DFT results

crystal  symmetry  system  theory  remark  heat of solution from its element [eV]
Pt₂LuSi  Pnma  dilute Ga solute  r2SCAN meta-GGA  it replaces Si; with a chemical potential of -1.17 eV for the replaced atom  -0.78